Computed values

- (021) CaRhSn2 surface [Cmcm, orthorhombic]: r²SCAN E_vac − E_F 3.49 eV
- (301) Ti2ReB2 surface [P4/mbm, tetragonal]: r²SCAN E_vac − E_F 4.10 eV
- (021) ReMn2B surface [Cmcm, orthorhombic]: r²SCAN E_vac − E_F 4.12 eV
- (10-10) MgBeBN surface [P63/mmc, hexagonal]: r²SCAN E_vac − E_F 3.39 eV
- (11-20) MnRhSn surface [P63/mmc, hexagonal]: r²SCAN E_vac − E_F 4.57 eV
- TaW2B [Cmcm], (010) surface: GGA-PBEsol E_vac − E_F 5.10 eV
- Sr2LaV2O7 [I4/mmm], (001) surface: r²SCAN E_vac − E_F 1.76 eV
- (111) L12 AgAu3 surface [Pm-3m, cubic]: r²SCAN E_vac − E_F 4.93 eV
- (001) Pd2Pt surface [Immm, orthorhombic]: r2SCAN+rVV10 E_vac − E_F 5.01 eV
- RbAg3Au2 [P6/mmm], (20-21) surface: r²SCAN E_vac − E_F 3.35 eV
- (111) NiRuAl2 surface [Fm-3m, cubic], ISPIN = 1: r²SCAN E_vac − E_F 4.71 eV
- (0001) Hf2CPo surface [P63/mmc, hexagonal]: r²SCAN E_vac − E_F 4.33 eV
- Ni2SbAs [P-6m2], (11-22) surface, no spin: r2SCAN+rVV10 E_vac − E_F 4.72 eV
- (111) ThBi2 surface [P4/nmm, tetragonal]: r2SCAN+rVV10 E_vac − E_F 4.10 eV
- (001) ScPtBe surface [Cmcm, orthorhombic]: r²SCAN E_vac − E_F 4.00 eV
- (110) AlV2O6 surface [P42/mnm, tetragonal]: r²SCAN E_vac − E_F 6.20 eV